Calculated properties

Mg-Zr compound Mg₃Zr [P6₃/mmc, No. 194], neutral V_Zr, periodic cell with 24 atoms by rSCAN → density of states within about 0.4 eV of the Fermi energy 0.676 states/eV per atom
Pt2Si [P31m] by HSE12s → density of states within about 0.4 eV of the Fermi energy 0.139 states/eV per atom
Ag-Ga-Sn compound Ag₉Ga₂Sn [P4/mmm, No. 123] by OFR2 (remark: doubtful) → density of states within about 0.4 eV of the Fermi energy 0.342 states/eV per atom
ZrTi₅C₆ (zirconium titanium carbide) [P3̄m1, No. 164], B_C (site 1 of 3), sublattice concentration 1/24 by r2SCAN+rVV10 → density of states within about 0.4 eV of the Fermi energy 0.151 states/eV per atom
Ti-Mo-Cu compound Ti₄MoCu₃ [P4/mmm, No. 123], neutral Cu_Mo, periodic cell with 32 atoms by PBEsol → density of states within about 0.4 eV of the Fermi energy 1.104 states/eV per atom, spin polarization P close to the Fermi level 3.22 %, net spin magnetization integrated over the cell 5.913 μ_B, maximum spin magnetic moment on a single atom 0.519 μ_B
Ca₃Pt₂Rh₂Ge₄ (calcium platinum rhodium germanide) [Immm, No. 71] by PBEsol → density of states within about 0.4 eV of the Fermi energy 0.409 states/eV per atom
Ti₅GeSi₂ [Fmmm, No. 69], neutral Nᵢ, periodic cell with 32 atoms by TM → density of states within about 0.4 eV of the Fermi energy 0.919 states/eV per atom
In₅Bi₂Te (indium bismuth telluride) [Fmm2, No. 42], neutral V_Bi, periodic cell with 32 atoms by HSE06 → density of states within about 0.4 eV of the Fermi energy 0.374 states/eV per atom
Co3Ni4Cu [P4mm], Pt substituting for Ni (next to 4 Cu and 8 Ni), 25% Pt by r2SCAN → density of states within about 0.4 eV of the Fermi energy 0.964 states/eV per atom, spin polarization P close to the Fermi level -67.15 %, net spin magnetization integrated over the cell 8.089 μ_B, maximum spin magnetic moment on a single atom 2.042 μ_B
1T-vanadium ditelluride [P3̄m1, No. 164], Ta_V, sublattice concentration 1/9 by BEEF-vdW → density of states within about 0.4 eV of the Fermi energy 0.792 states/eV per atom, spin polarization P close to the Fermi level 52.93 %, maximum spin magnetic moment on a single atom 1.410 μ_B
Y-Pt-Ag-In compound Y₃Pt₂AgIn₃ [P31m, No. 157] by PBEsol → density of states within about 0.4 eV of the Fermi energy 0.497 states/eV per atom
PtAg3 [Pm-3m] by HSE06 → density of states within about 0.4 eV of the Fermi energy 0.221 states/eV per atom
hexagonal vanadium diboride, Ta_V, sublattice concentration 1/8 by HSE12s → density of states within about 0.4 eV of the Fermi energy 0.283 states/eV per atom
Ca2Cu3Ge [P63/mmc], Ga substituting for Ge, 1 in 6 by r2SCAN+D3(BJ)-ATM → density of states within about 0.4 eV of the Fermi energy 0.377 states/eV per atom
YCu₆O₈ (yttrium copper oxide) [Fm3̄m, No. 225], B_O, sublattice concentration 1/32 by r2SCAN → density of states within about 0.4 eV of the Fermi energy 0.468 states/eV per atom
V-Mo-Al compound V₄MoAl [P4/mmm, No. 123], Tl_Al, sublattice concentration 1/4 by r2SCAN → density of states within about 0.4 eV of the Fermi energy 0.914 states/eV per atom
GaAl6P3As4 [P-1], neutral As vacancy (next to 4 Al and 2 Ga), 28-atom cell by rSCAN → density of states within about 0.4 eV of the Fermi energy 0.198 states/eV per atom
Mg2Rh9Zn [P4/mmm], Ru substituting for Rh (site 1 of 4), 1 in 36 by r2SCAN+D3(BJ) → density of states within about 0.4 eV of the Fermi energy 1.040 states/eV per atom
Zr₈N₇ (zirconium nitride) [C2/m, No. 12], P_N (site 4 of 4), sublattice concentration 1/14 by HSE06 → density of states within about 0.4 eV of the Fermi energy 0.278 states/eV per atom
Ta-W-Ir compound TaWIr₆ [P4/mmm, No. 123] by r2SCAN → density of states within about 0.4 eV of the Fermi energy 0.432 states/eV per atom
La-Rh-Al compound LaRhAl₅ [P4/mmm, No. 123], Hg_Al (3-fold site), sublattice concentration 1/20 by mBEEF → density of states within about 0.4 eV of the Fermi energy 0.295 states/eV per atom
Ca-Sc-Zn compound CaScZn₄ [F4̄3m, No. 216], Hg_Zn, sublattice concentration 1/16 by r2SCAN-L → density of states within about 0.4 eV of the Fermi energy 0.546 states/eV per atom
ordered HfTa₀.₅Nb₁.₅C₃ [P3̄m1, No. 164] by PBEsol → density of states within about 0.4 eV of the Fermi energy 0.304 states/eV per atom
La2Ir4InAs3 [P-4m2], Ge substituting for As (8-fold site), 1 in 12 by r2SCAN+SOC → density of states within about 0.4 eV of the Fermi energy 0.478 states/eV per atom
Ca₂PdZn₄Si₃ (calcium palladium zinc silicide) [P4̄m2, No. 115], Ga_Zn (site 3 of 3), sublattice concentration 1/12 by PBEsol (remark: doubtful: it relaxed to a cell whose proportions differ from the given one's by over 8%) → density of states within about 0.4 eV of the Fermi energy 0.292 states/eV per atom
Yb4As3 [I-43d], neutral N interstitial, 28-atom cell by MS0 → density of states within about 0.4 eV of the Fermi energy 0.406 states/eV per atom
TiVInC (titanium vanadium indium carbide) [P3̄m1, No. 164], neutral v_C (next to 6 V), periodic cell with 32 atoms by r2SCAN+D3(BJ) → density of states within about 0.4 eV of the Fermi energy 0.475 states/eV per atom
Zr₄AsSeS₄ [Cm, No. 8] by PBEsol → density of states within about 0.4 eV of the Fermi energy 0.402 states/eV per atom, energy of mixing ΔE_mix (reference states: Zr₄AsSe₅ and Zr₄AsS₅, both in space group C2/m) -7.472 meV atom⁻¹
Cu₇P (copper phosphide) [Fm3̄m, No. 225], neutral Hᵢ, periodic cell with 32 atoms by PBEsol+D3(BJ) → density of states within about 0.4 eV of the Fermi energy 0.287 states/eV per atom
Ta2GaC MAX phase [P63/mmc], Zn substituting for Ta, 1 in 16 by r2SCAN → density of states within about 0.4 eV of the Fermi energy 0.308 states/eV per atom
AuSnSb (gold tin antimonide) [R3, No. 146], Pt_Au (site 1 of 3), sublattice concentration 1/12 by PBEsol → density of states within about 0.4 eV of the Fermi energy 0.483 states/eV per atom
Sr-Rh-Cu compound Sr₃Rh₂Cu [R3̄c, No. 167] by r2SCAN+rVV10 → density of states within about 0.4 eV of the Fermi energy 0.578 states/eV per atom